Calculated properties

monoclinic LiAs3O8 (#12) (-1.5% isotropic strain within the (001) plane) was studied in evGW@r²SCAN, where its calculated smallest direct gap equals 5.172 eV.

orthorhombic AgCNSe (#58) (+2.4% isotropic strain within the (010) plane) was studied in DFT (r2SCAN), where its longest distance from N to its first shell of neighbours equals 1.169 Å and its strain normal to the (010) plane equals -1.398 %.

Within DFT-PBEsol, cubic Sc2GeSe4 (#227) is found to have a volume of 25.0 Å³/atom.

Within DFT (r2SCAN), hexagonal Pd2Ge (#189) (in the Ni2Ge lattice) is found to have a density of states within about 0.2 eV of the Fermi level of 0.182 states/eV per atom.

Within HSEsol, Pb2W2S3Se5 (P3m1) is found to have a calculated band gap of 0.00 eV.

chalcopyrite MgSiAs2 (-4.5% isotropic strain within the (100) plane) was studied in SevenNet-0 (machine-learned potential), where its energy relative to the unstrained cell equals 19.44 meV/atom and its mean in-plane stress, positive in tension equals -2.862 GPa.

Within MGGAC, tetragonal TiNbMn2 (#123) is found to have a magnetic moment of 0.14 μB/atom.

orthorhombic Sc2VAsO8 (#38) (in the Sc2NbVO8 lattice) was studied in DFT-PBEsol, where its hole mass (harmonic mean over directions) equals 2.019 m_e.

orthorhombic Mg2CoCuN2 (#47) was studied in hybrid DFT (HSE06), where its largest spin moment on one atom equals 1.743 μB.

Within r²SCAN+SOC, hexagonal BaRh3Zn2 (#191) (-2.4% isotropic strain within the (0001) plane) is found to have a volume of 17.5 Å³/atom.

ZrHfGa4 (P6/mmm) was studied in PET-OMat-S (machine-learned potential), where its formation energy equals -0.37 eV/atom.

Within PET-OMat-S (machine-learned potential), monoclinic Hf2Fe3Ni4 (#12) is found to have a formation energy of -0.37 eV/atom.

monoclinic Sr2Mg2AgAu3Zn2 (#5) was studied in DFT-PBEsol, where its density of states within about 0.2 eV of the Fermi level equals 0.468 states/eV per atom.

Within hybrid DFT (HSE06), Cu4In4Se7S (Imm2) (-2.4% uniaxial strain along [010]) is found to have a calculated smallest direct gap of 0.733 eV.

cubic Ca2YSbO6 (#225) was studied in MACE-MPA-0 (machine-learned potential), where its lowest optical phonon at the zone centre (negative if imaginary) equals -225.7 cm⁻¹.

SrN6 (P21/m) (+0.5% uniaxial strain along [100]) was studied in DFT-PBEsol, where its onset of strong absorption (10 per μm) equals 4.286 eV, its reflectance at 589 nm equals 13.58 %, its refractive index at 589 nm equals 2.167, its extinction coefficient at 589 nm equals 0.000, its refractive index at 193 nm equals 0.554 and its extinction coefficient at 193 nm equals 1.747.

hexagonal Ta4ZnSnC2 (#187) was studied in BEEF-vdW, where its density of states within about 0.2 eV of the Fermi level equals 0.528 states/eV per atom.

orthorhombic MoRh5 (#65) was studied in hybrid DFT (HSE06), where its calculated band gap equals 0.00 eV.

Within MACE-MPA-0 (machine-learned potential), Zr4C2PSe (P-6m2) (remark: without LO-TO splitting) is found to have a highest zone-center phonon of 435 cm-1.

Within MACE-MPA-0 (machine-learned potential), tetragonal Fe5Pt2PdNi2 (#123) is found to have a volume of 13.1 Å³/atom.

orthorhombic Ca3ZnO4 (#38) was studied in G0W0+BSE, where its reflectance at 589 nm equals 10.14 % and its refractive index at 589 nm equals 1.934.

Mg2TiPb (P4/mmm) was studied in DFT (r2SCAN), where its density equals 6.153 g/cm³, its mean distance to the nearest neighbour equals 3.040 Å, its lattice constant a equals 4.299 Å, its lattice constant c equals 4.435 Å and its mean distance from the Pb site to its 12 nearest neighbours equals 3.072 Å.

orthorhombic N (#71) (under an applied pressure of 4.5 GPa) was studied in TASK, where its median energy of the optical transitions equals 12.14 eV.

CdSiN2 (I-42d) was studied in hybrid DFT (HSE06), where its calculated band gap equals 3.08 eV.

hexagonal NaLiB2C2 (#187) (+1% strain applied along the [0001] axis) was studied in HSE06@PBE, where its calculated band gap equals 1.76 eV.

wurtz-stannite MgCu2SiS4 (+1.5% isotropic strain within the (100) plane) was studied in DFT (LDA), where its hole mass (harmonic mean over directions) equals 0.867 m_e.

orthorhombic YMnFeSi2 (#22) was studied in SOGGA, where its calculated band gap equals 0.00 eV.

Zr4Ir4FeCoNi2Al4 (I-42m) (+4.5% biaxial strain in the (001) plane, other dimensions held) was studied in SevenNet-l3i5 (machine-learned potential) (remark: doubtful: it relaxed to a cell whose proportions differ from the given one's by over 8%), where its energy relative to the unstrained cell equals 56.20 meV/atom and its mean in-plane stress, positive in tension equals 12.18 GPa.

triclinic ZnPb4S4Se (#1) was studied in hybrid DFT (HSE06), where its formation energy equals -0.56 eV/atom.

tetragonal RuNi3Cu3 (#107) was studied in MACE-MPA-0 (machine-learned potential), where its bulk modulus equals 179 GPa.

rhombohedral Mo6Al7 (#166) (-2% strain applied along the [0001] axis) was studied in PET-OMAD-S (machine-learned potential), where its energy relative to the unstrained cell equals 6.224 meV/atom and its uniaxial stress, positive in tension equals -6.886 GPa.

Within vdW-DF2, tetragonal Ti2WC2 (#127) is found to have a volume of 11.6 Å³/atom.